DFT results

Within r²SCAN, an O atom (bonded to 2 In and 1 Ga; 3.62 Å from the defect) at an O vacancy (charge +2; the missing O was bonded to 1 In, 1 Ga and 1 Zn; nearest metals In at 2.8 Å, Zn at 2.9 Å, Ga at 3.1 Å, In at 3.3 Å and Ga at 3.5 Å) in a-InGaZnO (In:Ga:Zn = 2:3:1) (remark: not checked against measurements; a learned potential made the glass; includes a lasting rearrangement of the glass; without the cell's charged background, about 0.2 eV higher per unit of positive charge; with the core hole its sign may differ) is found to have an initial-state O 1s binding-energy shift (relative to its element's mean in the defect-free film) of 0.24 eV and an initial-state O 1s binding-energy shift (relative to the same atom without the defect) of 0.39 eV.
An O atom (bonded to 4 Zn; 3.12 Å from the defect) at an O vacancy (charge +2; the missing O was bonded to 2 Ga and 1 Zn; nearest metals Ga at 2.1 Å, Zn at 2.4 Å, Zn at 3.1 Å, Ga at 3.2 Å and Zn at 3.5 Å) in amorphous In-Ga-Zn oxide (In:Ga:Zn = 1:1:2) was studied in r²SCAN (remark: not checked against measurements; a learned potential made the glass; without the cell's charged background, about 0.2 eV higher per unit of positive charge; with the core hole its sign may differ), where its initial-state O 1s binding-energy shift (relative to its element's mean in the defect-free film) equals 0.09 eV and its initial-state O 1s binding-energy shift (relative to the same atom without the defect) equals 0.27 eV.
Within r²SCAN, an O atom (bonded to 1 In and 3 Zn; 3.96 Å from the defect) at an O vacancy (charge 0; the missing O was bonded to 1 In and 3 Zn; nearest metals In at 1.7 Å, Zn at 1.8 Å, Zn at 1.9 Å, Zn at 2.3 Å and Zn at 3.4 Å) in a-In-Zn-O (cation ratio In:Zn = 1:3) (remark: not checked against measurements; a learned potential made the glass; with the core hole its sign may differ) is found to have an initial-state O 1s binding-energy shift (relative to its element's mean in the defect-free film) of -0.08 eV and an initial-state O 1s binding-energy shift (relative to the same atom without the defect) of -0.07 eV.
Within r²SCAN, an O atom (bonded to 1 In and 2 Ga; 2.87 Å from the defect) at an O vacancy holding two H (charge 0; as two H on metals; the missing O was bonded to 2 In, 1 Ga and 1 Zn; nearest metals In at 2.1 Å, In at 2.1 Å, Ga at 2.3 Å, Zn at 2.8 Å and Ga at 3.3 Å) in a-InGaZnO (In:Ga:Zn = 3:1:2) (remark: not checked against measurements; a learned potential made the glass; includes a lasting rearrangement of the glass; with the core hole its sign may differ) is found to have an initial-state O 1s binding-energy shift (relative to its element's mean in the defect-free film) of 0.40 eV and an initial-state O 1s binding-energy shift (relative to the same atom without the defect) of 0.12 eV.
Within r²SCAN, an O atom (bonded to 3 Zn; to 4 Zn without the defect; 1.45 Å from the defect) at interstitial H (charge +1; as a hydroxyl; nearest metals Zn at 2.4 Å, In at 2.5 Å, Zn at 2.6 Å, In at 2.7 Å and Zn at 2.7 Å) in a-In-Zn-O (cation ratio In:Zn = 1:1) (remark: not checked against measurements; a learned potential made the glass; includes a lasting rearrangement of the glass; without the cell's charged background, about 0.2 eV higher per unit of positive charge; with the core hole its sign may differ) is found to have an initial-state O 1s binding-energy shift (relative to its element's mean in the defect-free film) of -0.43 eV and an initial-state O 1s binding-energy shift (relative to the same atom without the defect) of -0.18 eV.
Within r²SCAN, an O atom (bonded to 2 In and 1 Zn; 3.75 Å from the defect) at an O vacancy (charge +2; the missing O was bonded to 2 In and 1 Ga; nearest metals In at 2.2 Å, Ga at 2.3 Å, Zn at 2.8 Å and In at 3.3 Å) in amorphous InGaZnO4 with a low mass density of 4.75 g cm⁻³ (remark: not checked against measurements; a learned potential made the glass; includes a lasting rearrangement of the glass; without the cell's charged background, about 0.2 eV higher per unit of positive charge; with the core hole its sign may differ) is found to have an initial-state O 1s binding-energy shift (relative to its element's mean in the defect-free film) of 0.50 eV and an initial-state O 1s binding-energy shift (relative to the same atom without the defect) of 0.45 eV.
An O atom (bonded to 3 Ga; 3.47 Å from the defect) at an O vacancy (charge 0; the missing O was bonded to 3 Ga; nearest metals Ga at 1.5 Å, Ga at 1.7 Å, Ga at 2.0 Å, Ga at 2.8 Å and Ga at 3.1 Å) in amorphous Ga2O3 was studied in r²SCAN (remark: not checked against measurements; a learned potential made the glass; with the core hole its sign may differ), where its initial-state O 1s binding-energy shift (relative to its element's mean in the defect-free film) equals -0.21 eV and its initial-state O 1s binding-energy shift (relative to the same atom without the defect) equals -0.16 eV.
Within r²SCAN, an O atom (bonded to 2 Ga and 1 Zn; 3.04 Å from the defect) at interstitial H (charge -1; as H on metal; nearest metals Ga at 1.6 Å, Zn at 1.8 Å, Ga at 2.9 Å, Ga at 3.2 Å and Zn at 3.2 Å) in a-Ga-Zn-O (cation ratio Ga:Zn = 2:1) (remark: not checked against measurements; a learned potential made the glass; usually not the lowest form at this charge; includes a lasting rearrangement of the glass; without the cell's charged background, about 0.2 eV higher per unit of positive charge; with the core hole its sign may differ) is found to have an initial-state O 1s binding-energy shift (relative to its element's mean in the defect-free film) of -0.12 eV and an initial-state O 1s binding-energy shift (relative to the same atom without the defect) of 0.30 eV.
An O atom (bonded to 3 In and 1 Ga; 3.60 Å from the defect) at interstitial H (charge -1; as a hydroxyl; nearest metals Zn at 2.4 Å, In at 2.7 Å, In at 2.8 Å, Ga at 2.9 Å and In at 3.1 Å) in amorphous In-Ga-Zn oxide (In:Ga:Zn = 2:2:1) was studied in r²SCAN (remark: not checked against measurements; a learned potential made the glass; metals trap two of the electrons, and in HSE06 such forms are almost never as stable as charge +1; without the cell's charged background, about 0.2 eV higher per unit of positive charge; with the core hole its sign may differ), where its initial-state O 1s binding-energy shift (relative to its element's mean in the defect-free film) equals 0.47 eV and its initial-state O 1s binding-energy shift (relative to the same atom without the defect) equals 0.01 eV.
An O atom (neighbours In at 2.09 Å (which has 5 O), In at 2.11 Å (5 O), In at 2.15 Å (5 O); 1.93 Å from the defect) at an O vacancy (charge +2; the missing O was bonded to 4 In; nearest metals In at 2.1 Å, In at 2.4 Å, In at 2.5 Å, In at 2.6 Å and Zn at 3.7 Å) in amorphous In-Ga-Zn oxide (In:Ga:Zn = 5:1:3) was studied in r²SCAN (remark: not checked against measurements; a learned potential made the glass; without the cell's charged background, about 0.2 eV higher per unit of positive charge; with the core hole its sign may differ), where its initial-state O 1s binding-energy shift (relative to its element's mean in the defect-free film) equals 0.25 eV and its initial-state O 1s binding-energy shift (relative to the same atom without the defect) equals 0.77 eV.
Within r²SCAN, an O atom (bonded to 4 In; 3.16 Å from the defect) at an O vacancy holding two H (charge +2; as one H on metal and a hydroxyl; the missing O was bonded to 3 In and 1 Zn; nearest metals In at 1.9 Å, In at 2.3 Å, Zn at 2.6 Å, In at 2.8 Å and In at 3.4 Å) in a-InGaZnO (In:Ga:Zn = 10:1:1) (remark: not checked against measurements; a learned potential made the glass; without the cell's charged background, about 0.2 eV higher per unit of positive charge; with the core hole its sign may differ) is found to have an initial-state O 1s binding-energy shift (relative to its element's mean in the defect-free film) of -0.04 eV and an initial-state O 1s binding-energy shift (relative to the same atom without the defect) of -0.18 eV.
An O atom (bonded to 2 Ga and 1 Zn; 3.86 Å from the defect) at an O vacancy (charge +2; the missing O was bonded to 1 Ga and 3 Zn; nearest metals Zn at 2.2 Å, Ga at 2.5 Å, Zn at 2.6 Å, Zn at 2.7 Å and Zn at 3.4 Å) in a-InGaZnO (In:Ga:Zn = 1:3:6) was studied in r²SCAN (remark: not checked against measurements; a learned potential made the glass; without the cell's charged background, about 0.2 eV higher per unit of positive charge; with the core hole its sign may differ), where its initial-state O 1s binding-energy shift (relative to its element's mean in the defect-free film) equals -0.34 eV and its initial-state O 1s binding-energy shift (relative to the same atom without the defect) equals -0.07 eV.
An O atom (bonded to 1 In and 2 Ga; 2.36 Å from the defect) at interstitial H (charge +1; as a hydroxyl; nearest metals In at 2.4 Å, Ga at 2.5 Å, In at 2.6 Å, Ga at 3.0 Å and Ga at 3.4 Å) in a-In-Ga-O (cation ratio In:Ga = 1:5) was studied in r²SCAN (remark: not checked against measurements; a learned potential made the glass; without the cell's charged background, about 0.2 eV higher per unit of positive charge; with the core hole its sign may differ), where its initial-state O 1s binding-energy shift (relative to its element's mean in the defect-free film) equals 0.14 eV and its initial-state O 1s binding-energy shift (relative to the same atom without the defect) equals 0.06 eV.
An O atom (bonded to 2 In and 1 Zn; to 2 In and 2 Zn without the defect; 2.97 Å from the defect) at interstitial H (charge +1; as a hydroxyl; nearest metals Zn at 2.3 Å, Ga at 2.5 Å, Zn at 2.5 Å, In at 2.6 Å and Zn at 2.9 Å) in a-InGaZnO (In:Ga:Zn = 1:1:4) was studied in r²SCAN (remark: not checked against measurements; a learned potential made the glass; includes a lasting rearrangement of the glass; without the cell's charged background, about 0.2 eV higher per unit of positive charge; with the core hole its sign may differ), where its initial-state O 1s binding-energy shift (relative to its element's mean in the defect-free film) equals -0.16 eV and its initial-state O 1s binding-energy shift (relative to the same atom without the defect) equals -0.20 eV.
An O atom (bonded to 2 In and 1 Ga; 2.69 Å from the defect) at an O vacancy (charge +2; the missing O was bonded to 2 In, 1 Ga and 1 Zn; nearest metals Zn at 2.5 Å, In at 2.8 Å, Ga at 2.8 Å, In at 3.3 Å and In at 3.5 Å) in a-InGaZnO (In:Ga:Zn = 3:2:1) was studied in r²SCAN (remark: not checked against measurements; a learned potential made the glass; includes a lasting rearrangement of the glass; without the cell's charged background, about 0.2 eV higher per unit of positive charge; with the core hole its sign may differ), where its initial-state O 1s binding-energy shift (relative to its element's mean in the defect-free film) equals 0.14 eV and its initial-state O 1s binding-energy shift (relative to the same atom without the defect) equals -0.20 eV.
An O atom (bonded to 3 In and 1 Zn; 2.87 Å from the defect) at interstitial H (charge +1; as a hydroxyl; nearest metals Zn at 2.2 Å, In at 2.5 Å, In at 2.5 Å, Zn at 2.7 Å and In at 2.8 Å) in a-In-Zn-O (cation ratio In:Zn = 5:1) was studied in r²SCAN (remark: not checked against measurements; a learned potential made the glass; without the cell's charged background, about 0.2 eV higher per unit of positive charge; with the core hole its sign may differ), where its initial-state O 1s binding-energy shift (relative to its element's mean in the defect-free film) equals 0.37 eV and its initial-state O 1s binding-energy shift (relative to the same atom without the defect) equals 0.13 eV.